Simulation summary

Within r2SCAN+rVV10, a capacitor at V = 0 (film: wurtzite Zn0.67Mg0.33O (0001), both electrodes: RuAl (001) with Al termination) (8 cation planes thick, ordered alloy with zigzag chains of the rarer cation, CsCl-type RuAl strained to fit the film, abrupt single-domain model) (remark: not checked against measurements) is found to have a mean out-of-plane polar cation-anion offset in the bulk of 0.61 Å. Within r2SCAN+rVV10, a metal-ferroelectric-metal stack of (001)-oriented Pca2_1 Hf0.5Zr0.5O2 and Si-terminated CoSi2(001) at zero bias (8 cation planes thick, ordered alloy, fluorite-type CoSi2 strained to fit the film, abrupt single-domain model, polarization counted from cubic fluorite, with 1/2 O added for each outermost cation at its top interface, polarized toward the top interface) (remark: not checked against measurements) is found to have a mean out-of-plane polar cation-anion offset in the bulk of 0.29 Å. Within r2SCAN+rVV10, a shorted capacitor of polar (Pca21) Hf0.5Zr0.5O2 (001) between N-ended TiN(111) electrodes (6 cation planes thick, ordered alloy, rock-salt TiN strained to fit the film, abrupt single-domain model, polarization counted from cubic fluorite) (remark: not checked against measurements) is found to have a mean out-of-plane polar cation-anion offset in the bulk of 0.29 Å. a metal–ferroelectric–metal stack (P4mm PbTiO3 (001) film, IrO2 (110) electrodes with O termination, short-circuited) (11 cation planes thick, ending in PbO, rutile IrO2 strained to fit the film, single domain) was studied in r2SCAN+rVV10 (remark: not checked against measurements), where its mean out-of-plane polar cation-anion offset in the bulk equals 0.41 Å. Within r2SCAN+rVV10, a capacitor at V = 0 (film: wurtzite Ga0.67Sc0.33N (0001), both electrodes: RuAl (001) with Ru termination) (8 cation planes thick, ordered alloy with zigzag chains of the rarer cation, CsCl-type RuAl strained to fit the film, single domain) (remark: not checked against measurements) is found to have a mean out-of-plane polar cation-anion offset in the bulk of 0.58 Å. Within r2SCAN+rVV10, a wurtzite Al0.67Sc0.33N(0001) capacitor with short-circuited Mo(110) electrodes (8 cation planes thick, ordered alloy with zigzag chains of the rarer cation, bcc Mo strained to fit the film, abrupt single-domain model, with Al in place of the metal of the electrode's first plane at its top interface, polarized toward the top interface) (remark: not checked against measurements) is found to have a mean out-of-plane polar cation-anion offset in the bulk of 0.50 Å. Within r2SCAN+rVV10, a wurtzite Al0.75Sc0.25N(0001) capacitor with short-circuited V(110) electrodes (8 cation planes thick, ordered alloy with zigzag chains of the rarer cation, bcc V strained to fit the film, single domain) (remark: not checked against measurements) is found to have a mean out-of-plane polar cation-anion offset in the bulk of 0.55 Å.